Relaxed structures from a DFT study of interstitial H near the interface of amorphous La2O3 on amorphous SiO2

They can include metastable forms and reference structures, such as a clean host or a free molecule. Learned potentials proposed many of the starting structures, and made any amorphous part.

A periodic cell (HLa36O124Si35, charge +2, net moment 1 μB), relaxed in r2SCAN:
196
Lattice="11 0 0 0 11 0 0 0 26.0342" pbc="T T T"
Si 1.496 3.831 0.039
O 4.735 5.758 0.152
O 5.779 8.129 0.291
O 0.949 8.111 0.364
La 1.378 0.796 0.477
O 7.434 10.886 0.579
La 8.771 2.96 0.67
La 10.532 6.178 0.747
O 10.002 0.454 0.808
O 2.817 3.227 0.826
O 0.179 3.46 0.913
O 3.048 10.375 1.114
La 2.923 7.108 1.386
O 6.162 3.241 1.47
O 8.834 5.019 2.091
O 5.405 10.665 2.414
La 7.23 9.079 2.466
La 6.496 5.355 2.645
O 1.042 6.07 2.557
O 8.653 2.075 2.768
O 4.168 5.738 2.948
O 9.486 8.663 2.917
O 1.346 0.918 2.961
La 6.424 1.631 3.248
La 10.051 0.06 3.312
La 2.711 3.878 3.28
O 2.801 8.342 3.399
La 3.202 10.651 3.491
O 6.459 7.485 3.949
O 4.187 2.243 4.156
La 9.668 3.932 4.154
La 0.274 7.623 4.15
O 6.983 3.942 4.437
O 7.75 10.554 4.451
O 1.009 3.65 4.809
O 10.076 1.702 5.044
La 4.106 7.176 4.958
O 0.403 9.896 5.017
O 3.511 5.001 5.547
O 10.072 5.829 5.568
La 1.228 1.489 5.762
La 5.261 3.548 6.006
O 1.835 7.406 6.028
La 7.651 8.504 6.005
O 3.091 10.692 6.125
La 8.436 1.049 6.496
La 1.417 5.159 6.702
O 5.541 8.018 6.843
O 6.173 1.618 6.863
La 1.407 9.391 7.071
O 1.687 2.822 7.629
O 8.833 3.16 7.576
O 7.515 10.197 7.604
O 9.178 7.97 7.74
La 5.068 10.481 7.659
O 10.716 0.35 7.759
La 8.938 5.627 7.802
O 5.375 4.294 8.307
O 10.904 5.174 8.6
O 3.134 9.071 8.643
O 2.731 5.542 8.838
La 10.714 2.626 9.071
La 4.604 6.857 9.09
La 6.987 2.83 9.184
La 9.41 9.85 9.19
La 3.288 3.162 9.318
O 4.985 1.272 9.361
O 5.012 9.233 9.789
O 8.941 1.352 10.03
O 8.252 4.734 9.972
H 4.758 0.929 10.238
La 1.123 6.053 10.492
O 0.245 8.806 10.544
O 1.227 3.675 10.625
O 2.454 1.145 10.779
La 2.614 9.798 10.932
O 5.993 6.69 11.116
O 3.11 7.27 11.168
O 8.457 9.801 11.386
O 4.113 3.809 11.55
O 6.554 2.507 11.584
La 6.315 8.882 11.747
La 7.926 5.362 12.069
La 8.521 1.183 12.233
Si 5.366 3.211 12.419
O 4.733 10.573 12.377
La 1.989 2.553 12.491
O 10.585 6.297 12.635
La 10.225 8.782 12.711
La 4.173 6.126 12.851
O -0.001 1.46 12.998
O 1.854 5.067 13.136
O 1.527 9.697 13.123
O 8.853 3.416 13.183
O 5.939 4.5 13.204
O 8.095 7.627 13.315
O 4.608 2.086 13.37
Si 4.708 0.478 13.698
Si 0.509 5.654 13.82
O 5.62 7.774 13.899
O 9.488 10.706 14.012
Si 10.584 0.811 14.443
O 3.317 0.225 14.496
O 6.091 0.271 14.559
Si 7.083 7.749 14.595
Si 2.033 10.22 14.558
Si 9.418 3.525 14.689
O 10.695 4.549 14.695
O 0.926 6.878 14.872
O 0.849 0.131 15.232
O 9.906 2.072 15.258
O 3.476 6.361 15.421
O 2.487 8.92 15.424
O 7.368 9.129 15.406
O 8.208 4.072 15.634
O 7.372 6.56 15.656
Si 2.185 7.376 15.763
Si 6.684 10.501 15.883
O 5.595 4.75 16.165
Si 7.194 5.116 16.341
Si 4.19 5.406 16.598
O 7.771 0.396 16.679
O 3.065 4.295 16.939
O 5.424 10.209 16.855
O 2.042 7.309 17.376
O 0.945 2.873 17.733
O 7.577 5.139 17.927
O 4.441 6.391 17.856
Si 8.26 1.13 18.032
O 9.87 1.32 18.104
O 7.533 2.568 18.18
Si 2.357 3.518 18.171
Si 3.301 7.414 18.418
Si 5.174 9.856 18.41
O 3.893 8.894 18.521
O 3.402 2.37 18.612
Si 10.729 2.532 18.755
O 9.729 3.807 18.922
Si 8.108 3.926 18.864
O 6.52 9.139 19.012
O 4.84 0.217 19.225
O 7.86 0.316 19.363
O 1.96 4.517 19.394
Si 3.768 1.29 19.754
O 2.847 6.925 19.865
Si 7.591 9.872 19.994
O 2.432 0.516 20.24
O 0.359 2.152 20.212
O 9.031 9.161 20.263
O 7.558 4.062 20.383
Si 2.503 5.505 20.546
O 4.406 2.139 20.99
Si 1.101 0.975 21.052
O 3.842 4.797 21.11
O 0.045 10.769 21.135
O 0.343 8.181 21.243
Si 10.26 9.38 21.323
O 6.786 10.051 21.385
O 1.49 5.893 21.763
Si 4.394 3.494 21.861
Si 7.434 3.817 21.962
Si 1.351 7.443 22.276
O 2.888 8.034 22.3
O 5.867 3.823 22.411
O 1.638 1.475 22.508
O 8.032 2.372 22.45
O 8.119 5.036 22.762
O 9.581 9.413 22.785
Si 6.33 10.021 22.896
O 3.505 3.261 23.209
O 4.784 9.626 23.194
Si 3.894 8.295 23.515
O 6.439 0.494 23.567
Si 2.476 2.086 23.749
O 7.205 8.957 23.745
Si 7.595 1.627 23.831
O 0.839 7.712 23.791
O 4.923 7.113 23.904
Si 8.796 8.685 23.964
O 9.082 7.111 24.05
Si 8.37 5.658 24.226
O 8.848 0.868 24.555
O 1.391 2.858 24.714
O 3.401 1.216 24.76
O 0.981 10.278 24.797
O 7.009 2.678 24.884
O 3.056 8.601 24.891
O 6.974 5.955 25.04
Si 1.348 8.758 24.979
O 9.303 4.793 25.175
Si 5.63 6.826 25.363
O 9.185 9.313 25.405
La 4.92 3.51 25.596
O 1.624 5.401 25.837
Si 8.869 10.851 25.871
La 4.905 10.47 26.028

A periodic cell (HLa36O124Si35, net moment 1 μB), relaxed in r2SCAN:
196
Lattice="11 0 0 0 11 0 0 0 26.0342" pbc="T T T"
Si 1.354 3.887 0.061
La 4.891 10.438 0.064
O 5.715 8.086 0.261
O 0.929 8.193 0.34
La 1.329 0.859 0.471
O 7.4 10.829 0.568
O 9.964 0.426 0.804
La 8.705 2.981 0.756
O 2.723 3.343 0.821
O 0.108 3.292 0.907
La 10.314 6.435 0.889
O 3.005 10.437 1.089
La 2.799 7.021 1.376
O 6.095 3.262 1.52
O 8.77 4.975 2.164
O 5.376 10.549 2.431
La 7.246 8.975 2.456
O 0.894 6.083 2.577
O 9.515 8.284 2.562
O 8.596 2.035 2.834
La 6.453 5.317 2.767
O 1.289 0.921 2.928
O 4.093 5.719 2.915
La 10.046 0.033 3.28
La 2.707 3.812 3.312
La 6.344 1.53 3.41
O 2.701 8.282 3.384
La 3.128 10.606 3.482
O 6.389 7.482 4.014
O 4.053 2.19 4.077
La 9.627 3.901 4.194
La 0.198 7.564 4.206
O 7.91 10.26 4.349
O 6.964 4.049 4.53
O 0.99 3.64 4.869
O 0.317 9.836 4.912
O 10.103 1.644 5.029
La 4.008 7.137 4.951
O 3.572 4.912 5.592
O 10.004 5.781 5.617
O 6.312 1.416 5.743
La 1.224 1.487 5.787
O 2.998 10.668 5.97
O 1.806 7.34 6.088
La 7.418 8.523 6.061
La 5.333 3.48 6.169
La 8.451 0.988 6.463
La 1.434 5.101 6.76
O 5.256 8.168 6.837
La 1.297 9.413 7.067
O 8.722 3.084 7.579
O 7.365 10.283 7.634
O 10.582 0.158 7.729
O 1.487 2.761 7.73
La 4.852 10.527 7.668
La 8.801 5.595 7.762
O 8.881 7.917 7.785
O 6.276 4.947 8.05
O 4.983 2.057 8.227
O 10.908 5.217 8.601
O 2.787 9.956 8.664
O 2.896 5.373 8.85
La 4.834 6.768 9.03
La 10.551 2.785 9.191
La 9.294 9.803 9.167
La 7.007 2.954 9.269
La 3.139 2.935 9.401
O 5.172 9.071 9.774
H 5.164 0.833 9.944
O 8.845 1.347 10.049
O 8.571 4.516 10.127
La 1.156 6.075 10.442
O 0.117 8.552 10.509
O 1.128 3.669 10.748
La 2.853 9.819 10.883
O 2.589 1.222 10.95
O 6.126 6.551 11.107
O 3.177 7.278 11.115
O 8.494 9.812 11.426
O 4.152 3.818 11.54
O 6.553 2.496 11.605
La 6.366 8.839 11.666
La 8.019 5.327 12.127
La 8.494 1.133 12.248
Si 5.372 3.209 12.441
O 4.846 10.536 12.426
La 1.972 2.595 12.607
O 10.646 6.246 12.65
La 10.283 8.743 12.654
La 4.228 6.119 12.786
O 10.986 1.443 13.011
O 1.563 9.693 13.076
O 5.965 4.475 13.245
O 1.942 5.067 13.207
O 8.84 3.36 13.257
O 4.614 2.085 13.391
O 8.173 7.59 13.352
Si 4.748 0.479 13.707
Si 0.563 5.626 13.837
O 5.667 7.723 13.884
O 9.496 10.674 14.043
Si 10.592 0.775 14.449
O 3.349 0.203 14.489
Si 2.06 10.2 14.511
O 6.12 0.33 14.604
Si 7.12 7.739 14.586
Si 9.46 3.486 14.731
O 10.761 4.484 14.688
O 0.941 6.844 14.91
O 0.884 0.107 15.211
O 9.951 2.037 15.308
O 3.52 6.357 15.422
O 2.516 8.899 15.384
O 7.356 9.13 15.405
O 8.288 4.091 15.7
O 7.405 6.572 15.685
Si 2.222 7.364 15.749
Si 6.71 10.512 15.89
O 5.642 4.744 16.196
Si 7.24 5.129 16.365
Si 4.233 5.411 16.597
O 7.811 0.388 16.696
O 5.45 10.244 16.875
O 3.104 4.3 16.95
O 2.077 7.318 17.366
O 0.967 2.884 17.735
O 4.475 6.402 17.857
Si 8.282 1.149 18.035
O 7.603 5.167 17.96
O 9.891 1.327 18.129
O 7.566 2.595 18.167
Si 2.375 3.538 18.178
Si 3.33 7.424 18.407
Si 5.184 9.882 18.42
O 3.912 8.908 18.512
O 3.405 2.385 18.638
Si 10.752 2.546 18.761
O 9.759 3.826 18.917
Si 8.137 3.942 18.877
O 6.526 9.168 19.034
O 4.832 0.232 19.245
O 7.847 0.363 19.37
O 1.957 4.549 19.384
Si 3.764 1.305 19.783
O 2.869 6.944 19.853
Si 7.592 9.919 20.007
O 0.374 2.174 20.22
O 9.036 9.211 20.238
O 2.429 0.528 20.263
O 7.603 4.058 20.399
Si 2.509 5.533 20.541
O 4.403 2.155 21.011
Si 1.103 1.001 21.082
O 3.846 4.813 21.086
O 0.319 8.201 21.212
O 0.041 10.798 21.167
Si 10.248 9.408 21.324
O 6.803 10.112 21.397
O 1.488 5.93 21.745
Si 4.394 3.523 21.87
Si 7.448 3.81 21.981
Si 1.329 7.481 22.261
O 2.851 8.096 22.253
O 5.874 3.852 22.384
O 1.637 1.53 22.518
O 8.017 2.356 22.459
O 8.15 4.999 22.799
O 9.537 9.409 22.764
Si 6.293 10.084 22.896
O 4.74 9.688 23.112
O 3.489 3.325 23.201
Si 3.861 8.362 23.468
O 6.377 0.551 23.57
Si 2.449 2.172 23.772
O 4.901 7.183 23.82
O 0.812 7.764 23.764
O 7.16 9.023 23.752
Si 7.565 1.644 23.86
O 8.984 7.122 24.018
Si 8.743 8.698 23.951
Si 8.31 5.659 24.267
O 8.803 0.838 24.547
O 1.346 2.961 24.684
O 0.958 10.338 24.741
O 3.367 1.311 24.787
O 3.033 8.656 24.844
O 7.002 2.71 24.901
O 6.865 5.931 24.992
Si 1.325 8.822 24.955
O 9.225 4.875 25.291
Si 5.527 6.816 25.302
O 9.176 9.3 25.385
La 4.87 3.486 25.691
O 1.368 5.463 25.905
Si 8.834 10.831 25.871
O 4.545 5.764 26.027

A periodic cell (HLa36O124Si35, net moment 1 μB), relaxed in r2SCAN:
196
Lattice="11 0 0 0 11 0 0 0 26.0342" pbc="T T T"
O 4.589 5.739 0.041
Si 1.361 3.878 0.065
La 4.871 10.429 0.085
O 5.723 8.081 0.272
O 0.937 8.171 0.364
La 1.314 0.855 0.475
O 7.388 10.818 0.578
O 9.954 0.413 0.817
La 8.711 2.963 0.776
O 2.724 3.323 0.826
O 0.113 3.286 0.91
La 10.322 6.409 0.926
O 2.988 10.449 1.119
La 2.81 6.99 1.404
O 6.09 3.197 1.516
O 8.756 4.943 2.202
La 7.226 8.926 2.423
O 5.358 10.508 2.444
O 0.904 6.086 2.604
O 9.507 8.269 2.583
O 8.582 1.998 2.835
La 6.42 5.246 2.762
O 1.278 0.927 2.928
O 4.07 5.653 2.94
La 2.646 3.741 3.324
La 10.034 10.996 3.289
La 6.346 1.467 3.413
O 2.784 8.267 3.396
La 3.084 10.594 3.507
O 6.406 7.419 3.975
O 4.054 2.156 4.086
La 0.17 7.547 4.237
La 9.55 3.854 4.273
O 7.897 10.23 4.33
O 6.906 3.933 4.526
O 0.92 3.584 4.87
O 0.385 9.812 4.889
O 10.022 1.575 5.049
La 4.04 7.079 4.95
O 3.535 4.851 5.599
O 9.987 5.746 5.649
O 6.229 1.265 5.787
La 1.143 1.4 5.856
O 1.822 7.292 6.041
La 7.531 8.502 5.995
La 5.265 3.395 6.145
O 2.934 10.708 6.096
La 8.412 0.997 6.516
La 1.386 5.065 6.707
O 5.373 8.111 6.836
La 1.283 9.268 7.137
O 8.7 3.169 7.507
O 9.312 8.071 7.498
La 4.891 10.563 7.512
O 7.408 10.2 7.597
O 10.674 0.24 7.72
O 1.493 2.783 7.717
La 8.857 5.738 7.845
O 6.085 4.938 8.094
O 4.979 1.967 8.248
O 10.906 5.246 8.599
O 3.046 9.173 8.582
O 2.865 5.394 8.827
La 4.685 6.782 8.927
La 10.54 2.785 9.141
La 6.978 3.003 9.211
La 9.326 9.801 9.157
La 3.176 2.96 9.333
O 8.831 1.361 9.949
O 5.298 10 9.922
O 8.573 4.478 10.102
La 1.164 6.04 10.448
H 5.313 10.824 10.432
O 0.312 8.901 10.464
O 1.135 3.674 10.704
O 2.584 1.182 10.793
La 2.648 9.762 10.802
O 5.986 6.688 11.07
O 3.159 7.31 11.09
O 6.483 2.387 11.515
O 4.141 3.811 11.491
O 8.517 9.934 11.459
La 6.479 8.84 11.758
La 8.077 5.45 12.027
La 8.529 1.217 12.184
Si 5.38 3.198 12.369
La 2.013 2.572 12.523
O 4.899 10.531 12.488
O 10.688 6.3 12.632
La 10.28 8.806 12.616
La 4.255 6.131 12.75
O 0.023 1.479 12.985
O 6.018 4.482 13.105
O 1.571 9.71 13.081
O 8.863 3.458 13.203
O 1.95 5.061 13.169
O 4.612 2.115 13.365
O 8.197 7.662 13.393
Si 4.758 0.513 13.728
Si 0.593 5.655 13.82
O 5.705 7.705 13.899
O 9.502 10.722 14.006
Si 10.599 0.817 14.421
O 3.336 0.259 14.482
Si 2.065 10.235 14.511
Si 7.143 7.767 14.631
O 6.103 0.415 14.67
Si 9.463 3.546 14.689
O 10.766 4.542 14.681
O 0.987 6.869 14.889
O 0.876 0.136 15.2
O 9.943 2.087 15.254
O 3.546 6.385 15.417
O 2.537 8.94 15.389
O 7.337 9.179 15.414
O 8.294 4.124 15.68
O 7.445 6.619 15.738
Si 2.252 7.398 15.742
Si 6.701 10.559 15.919
O 5.664 4.784 16.173
Si 7.262 5.155 16.373
Si 4.252 5.438 16.592
O 7.825 0.402 16.723
O 5.449 10.269 16.906
O 3.133 4.32 16.952
O 2.1 7.344 17.358
O 0.986 2.904 17.735
O 4.492 6.422 17.858
O 7.613 5.171 17.97
Si 8.303 1.162 18.056
O 9.912 1.347 18.124
O 7.58 2.604 18.187
Si 2.4 3.549 18.174
Si 3.343 7.439 18.412
Si 5.196 9.896 18.449
O 3.926 8.92 18.542
O 3.424 2.386 18.627
Si 10.772 2.566 18.76
O 9.776 3.843 18.923
Si 8.153 3.952 18.891
O 6.543 9.185 19.053
O 4.851 0.244 19.278
O 7.883 0.374 19.395
O 1.988 4.547 19.392
Si 3.773 1.319 19.788
O 2.87 6.951 19.852
Si 7.608 9.932 20.029
O 0.386 2.185 20.221
O 2.437 0.541 20.262
O 9.045 9.211 20.266
O 7.622 4.064 20.414
Si 2.521 5.542 20.547
O 4.401 2.179 21.014
Si 1.111 1.009 21.082
O 3.861 4.839 21.11
O 0.331 8.208 21.234
O 0.051 10.805 21.172
Si 10.261 9.414 21.344
O 6.813 10.131 21.416
O 1.49 5.928 21.747
Si 4.402 3.54 21.882
Si 7.46 3.802 21.994
Si 1.335 7.475 22.278
O 2.861 8.082 22.274
O 5.886 3.857 22.395
O 1.643 1.534 22.52
O 8.013 2.338 22.463
O 8.175 4.978 22.82
O 9.557 9.418 22.789
Si 6.3 10.076 22.913
O 4.751 9.667 23.131
O 3.498 3.328 23.212
Si 3.868 8.346 23.491
O 6.374 0.54 23.598
Si 2.454 2.173 23.774
O 4.893 7.157 23.849
O 0.824 7.745 23.785
O 7.172 9.006 23.752
Si 7.567 1.635 23.871
O 9.006 7.114 24.014
Si 8.755 8.689 23.961
Si 8.332 5.654 24.28
O 8.802 0.823 24.558
O 1.349 2.961 24.684
O 3.366 1.306 24.789
O 0.955 10.316 24.762
O 7.015 2.712 24.905
O 3.039 8.651 24.867
O 6.887 5.938 24.999
Si 1.33 8.802 24.98
O 9.238 4.876 25.317
Si 5.542 6.801 25.323
O 9.166 9.284 25.405
La 4.872 3.456 25.692
O 1.382 5.455 25.924
Si 8.824 10.818 25.883

A periodic cell (HLa36O124Si35, net moment 1 μB), relaxed in r2SCAN:
196
Lattice="11 0 0 0 11 0 0 0 26.0342" pbc="T T T"
Si 1.352 3.893 0.061
La 4.897 10.443 0.064
O 5.712 8.092 0.261
O 0.93 8.199 0.335
La 1.333 0.864 0.465
O 7.404 10.828 0.57
O 9.966 0.434 0.806
La 8.705 2.984 0.769
O 2.722 3.35 0.82
O 0.107 3.294 0.906
La 10.313 6.444 0.894
O 3.006 10.434 1.085
La 2.8 7.034 1.374
O 6.084 3.267 1.532
O 8.769 4.98 2.175
O 5.375 10.564 2.435
La 7.25 8.986 2.466
O 0.896 6.096 2.577
O 9.52 8.296 2.564
O 8.586 2.039 2.849
La 6.451 5.318 2.783
O 1.296 0.932 2.916
O 4.093 5.73 2.918
La 10.056 0.042 3.275
La 2.708 3.832 3.307
La 6.334 1.54 3.425
O 2.7 8.288 3.387
La 3.125 10.608 3.476
O 6.388 7.484 4.014
O 4.035 2.203 4.096
La 9.627 3.92 4.205
La 0.207 7.581 4.208
O 7.92 10.269 4.346
O 6.957 4.042 4.546
O 0.991 3.676 4.863
O 0.338 9.851 4.903
O 10.134 1.661 5.016
La 4.008 7.145 4.959
O 3.571 4.926 5.602
O 9.986 5.802 5.63
O 6.286 1.398 5.77
La 1.256 1.518 5.762
O 3.013 10.699 5.963
O 1.802 7.359 6.095
La 7.425 8.496 6.07
La 5.319 3.478 6.191
La 8.469 0.981 6.425
La 1.426 5.123 6.766
O 5.268 8.152 6.846
La 1.313 9.442 7.077
O 8.721 3.059 7.582
O 7.391 10.281 7.571
La 4.873 10.599 7.626
O 10.563 0.12 7.73
O 1.486 2.773 7.72
La 8.78 5.57 7.792
O 8.802 7.881 7.868
O 6.252 4.927 8.08
O 4.968 2.04 8.256
O 10.909 5.231 8.616
O 2.834 9.957 8.653
O 2.914 5.402 8.844
La 4.864 6.768 9.022
La 10.556 2.79 9.2
La 9.245 9.814 9.179
La 7.002 2.87 9.267
La 3.15 2.95 9.392
O 5.235 9.149 9.774
H 6.117 10.63 9.943
O 8.885 1.329 10.069
O 8.56 4.474 10.124
La 1.179 6.093 10.438
O 0.198 8.584 10.533
O 1.136 3.683 10.745
O 2.599 1.228 10.932
La 2.803 9.826 10.884
O 6.148 6.587 11.115
O 3.225 7.301 11.101
O 4.158 3.82 11.538
O 8.536 9.785 11.469
O 6.539 2.461 11.596
La 6.389 8.856 11.735
La 8.03 5.322 12.112
La 8.498 1.121 12.258
Si 5.376 3.197 12.434
O 4.791 10.505 12.457
La 1.978 2.599 12.595
O 10.656 6.246 12.635
La 10.31 8.745 12.674
La 4.248 6.12 12.781
O 0.003 1.446 13.029
O 1.573 9.718 13.098
O 5.981 4.466 13.226
O 1.954 5.077 13.198
O 8.841 3.356 13.259
O 4.611 2.08 13.389
O 8.189 7.58 13.375
Si 4.733 0.474 13.72
Si 0.572 5.629 13.826
O 5.684 7.704 13.913
O 9.504 10.681 14.057
O 3.349 0.224 14.537
Si 10.6 0.781 14.466
Si 2.066 10.214 14.539
O 6.123 0.32 14.594
Si 7.14 7.731 14.611
Si 9.465 3.491 14.731
O 10.768 4.489 14.677
O 0.947 6.852 14.897
O 0.882 0.108 15.241
O 9.957 2.047 15.318
O 3.522 6.354 15.418
O 2.522 8.902 15.396
O 7.369 9.133 15.412
O 8.298 4.097 15.704
O 7.426 6.58 15.722
Si 2.225 7.363 15.747
Si 6.717 10.516 15.888
O 5.652 4.75 16.191
Si 7.249 5.129 16.378
Si 4.239 5.411 16.593
O 7.817 0.4 16.685
O 3.116 4.297 16.95
O 5.461 10.25 16.879
O 2.078 7.308 17.363
O 0.972 2.886 17.734
O 4.481 6.404 17.851
Si 8.288 1.149 18.032
O 7.603 5.161 17.974
O 9.897 1.326 18.13
O 7.57 2.593 18.174
Si 2.381 3.537 18.177
Si 3.334 7.424 18.401
Si 5.187 9.881 18.421
O 3.912 8.91 18.5
O 3.407 2.382 18.64
Si 10.758 2.546 18.76
O 9.764 3.825 18.921
Si 8.142 3.938 18.887
O 6.522 9.162 19.043
O 4.833 0.228 19.25
O 7.849 0.355 19.36
O 1.966 4.551 19.382
Si 3.767 1.303 19.786
O 2.878 6.946 19.85
Si 7.594 9.916 20.007
O 0.381 2.173 20.22
O 9.039 9.209 20.239
O 2.432 0.526 20.268
O 7.611 4.055 20.408
Si 2.517 5.535 20.538
O 4.405 2.155 21.014
Si 1.105 1.001 21.084
O 3.854 4.815 21.085
O 0.323 8.202 21.208
O 0.042 10.799 21.171
Si 10.251 9.407 21.324
O 6.814 10.122 21.401
O 1.495 5.932 21.742
Si 4.396 3.525 21.871
Si 7.451 3.811 21.99
O 2.856 8.1 22.25
Si 1.333 7.483 22.257
O 5.876 3.852 22.389
O 1.638 1.534 22.519
O 8.02 2.358 22.47
O 8.15 5.002 22.808
O 9.54 9.403 22.764
Si 6.297 10.089 22.898
O 4.744 9.691 23.108
O 3.489 3.33 23.2
Si 3.865 8.367 23.465
O 6.377 0.554 23.577
Si 2.45 2.179 23.772
O 4.903 7.188 23.819
O 0.815 7.766 23.76
O 7.163 9.029 23.756
Si 7.566 1.646 23.868
O 8.982 7.123 24.031
Si 8.746 8.699 23.955
Si 8.308 5.66 24.277
O 8.805 0.838 24.549
O 1.346 2.967 24.683
O 0.958 10.341 24.736
O 3.368 1.318 24.788
O 3.034 8.661 24.84
O 7.003 2.709 24.913
O 6.86 5.931 24.998
Si 1.327 8.826 24.95
O 9.22 4.877 25.303
Si 5.523 6.821 25.304
O 9.182 9.303 25.387
La 4.87 3.493 25.694
O 1.364 5.469 25.908
Si 8.838 10.833 25.873
O 4.537 5.771 26.026

A periodic cell (HLa36O124Si35, charge -1), relaxed in r2SCAN:
196
Lattice="11 0 0 0 11 0 0 0 26.0342" pbc="T T T"
Si 1.357 3.893 0.063
La 4.862 10.452 0.095
O 5.699 8.1 0.253
O 0.925 8.193 0.352
La 1.309 0.874 0.493
O 7.379 10.844 0.557
O 9.945 0.429 0.815
La 8.702 2.993 0.795
O 2.715 3.329 0.828
O 0.103 3.297 0.891
La 10.314 6.424 0.942
O 2.976 10.453 1.111
La 2.802 7.02 1.407
O 6.102 3.241 1.512
O 8.769 4.955 2.212
La 7.228 8.96 2.423
O 5.355 10.544 2.433
O 0.906 6.105 2.606
O 9.488 8.237 2.558
O 8.588 2.026 2.847
La 6.431 5.305 2.766
O 1.279 0.948 2.93
O 4.07 5.677 2.917
La 10.034 0.032 3.305
La 2.661 3.775 3.349
La 6.351 1.502 3.436
O 2.773 8.288 3.386
La 3.092 10.609 3.525
O 6.387 7.467 3.968
O 4.067 2.182 4.098
La 9.531 3.869 4.33
La 0.143 7.536 4.255
O 7.886 10.243 4.312
O 6.91 4.037 4.523
O 0.936 3.606 4.895
O 0.346 9.814 4.868
La 4.013 7.111 4.96
O 10.045 1.589 5.065
O 3.542 4.87 5.588
O 9.994 5.767 5.651
O 6.366 1.425 5.757
La 1.176 1.442 5.867
La 7.464 8.546 6.003
O 2.946 10.698 6.02
O 1.807 7.309 6.053
La 5.304 3.449 6.171
La 8.468 0.999 6.588
La 1.411 5.086 6.756
O 5.285 8.163 6.793
La 1.226 9.336 7.102
O 8.765 3.196 7.492
O 9.226 8.069 7.485
O 7.365 10.219 7.635
O 10.644 0.186 7.701
O 1.48 2.786 7.747
La 4.845 10.469 7.694
La 8.836 5.746 7.883
O 6.271 4.995 8.061
O 4.989 2.009 8.261
O 10.921 5.281 8.622
O 2.829 9.668 8.631
O 2.885 5.382 8.843
La 4.797 6.801 9.024
La 10.534 2.84 9.197
La 7 2.992 9.206
La 9.314 9.732 9.181
La 3.165 2.945 9.38
O 5.259 9.083 9.726
O 8.805 1.373 9.918
O 8.628 4.434 10.103
H 8.6 7.423 10.413
La 1.184 6.068 10.463
O 0.284 8.818 10.484
O 1.142 3.688 10.744
O 2.595 1.205 10.885
La 2.725 9.769 10.874
O 5.993 6.51 11.128
O 3.143 7.287 11.123
O 8.504 9.978 11.443
O 6.506 2.462 11.515
O 4.13 3.818 11.533
La 6.441 8.819 11.599
La 8.045 5.452 12.007
La 8.512 1.216 12.17
Si 5.379 3.207 12.398
O 4.871 10.513 12.38
La 2.009 2.586 12.573
O 10.696 6.299 12.638
La 10.239 8.785 12.589
La 4.256 6.121 12.784
O 10.993 1.486 12.969
O 1.524 9.678 13.102
O 8.843 3.456 13.208
O 5.99 4.461 13.199
O 1.947 5.054 13.233
O 4.628 2.073 13.349
O 8.193 7.631 13.384
Si 4.756 0.461 13.65
Si 0.577 5.657 13.841
O 5.68 7.747 13.878
O 9.498 10.718 14.016
O 3.347 0.206 14.431
Si 10.587 0.825 14.408
Si 2.042 10.229 14.508
O 6.103 0.331 14.592
Si 7.122 7.769 14.595
Si 9.44 3.547 14.689
O 10.73 4.557 14.702
O 0.961 6.868 14.921
O 0.888 0.182 15.186
O 9.936 2.091 15.254
O 3.534 6.411 15.44
O 2.494 8.954 15.428
O 7.353 9.149 15.437
O 8.266 4.106 15.69
O 7.393 6.603 15.704
Si 2.224 7.406 15.761
Si 6.696 10.537 15.88
O 5.632 4.769 16.197
Si 7.233 5.151 16.357
Si 4.232 5.448 16.602
O 7.792 0.425 16.685
O 5.441 10.274 16.88
O 3.099 4.34 16.956
O 2.079 7.343 17.381
O 0.969 2.91 17.735
O 4.479 6.423 17.876
Si 8.277 1.174 18.022
O 7.595 5.184 17.958
O 9.887 1.356 18.107
O 7.557 2.615 18.178
Si 2.374 3.568 18.177
Si 3.332 7.447 18.419
Si 5.183 9.906 18.421
O 3.913 8.931 18.529
O 3.407 2.414 18.633
Si 10.748 2.57 18.75
O 9.757 3.849 18.912
Si 8.133 3.965 18.876
O 6.523 9.193 19.039
O 4.832 0.257 19.248
O 7.861 0.38 19.361
O 1.956 4.568 19.394
Si 3.764 1.332 19.777
O 2.869 6.965 19.865
Si 7.591 9.945 20.009
O 0.361 2.188 20.213
O 9.031 9.228 20.248
O 2.425 0.556 20.252
O 7.612 4.081 20.403
Si 2.507 5.553 20.55
O 4.403 2.179 21.006
Si 1.099 1.021 21.076
O 3.843 4.834 21.098
O 0.308 8.214 21.222
O 0.045 10.812 21.16
Si 10.244 9.427 21.331
O 6.803 10.151 21.397
O 1.482 5.947 21.753
Si 4.395 3.541 21.875
Si 7.454 3.823 21.985
Si 1.32 7.498 22.273
O 2.839 8.12 22.258
O 5.878 3.873 22.377
O 1.634 1.548 22.511
O 8.012 2.363 22.456
O 8.163 5.002 22.809
O 9.536 9.441 22.772
Si 6.287 10.106 22.897
O 4.735 9.702 23.099
O 3.495 3.329 23.203
Si 3.851 8.385 23.472
O 6.37 0.57 23.575
O 7.155 9.035 23.737
Si 2.447 2.181 23.774
O 4.878 7.195 23.82
O 0.807 7.775 23.775
Si 7.563 1.661 23.866
Si 8.738 8.714 23.949
O 8.985 7.139 23.989
Si 8.314 5.68 24.272
O 8.799 0.846 24.546
O 1.348 2.98 24.676
O 3.358 1.311 24.784
O 3.025 8.685 24.847
O 0.937 10.345 24.754
O 7.005 2.735 24.897
O 6.864 5.966 24.975
Si 1.315 8.832 24.974
O 9.215 4.907 25.313
Si 5.516 6.827 25.299
O 9.155 9.309 25.389
La 4.865 3.478 25.714
O 1.379 5.469 25.921
Si 8.819 10.844 25.874
O 4.554 5.763 26.031
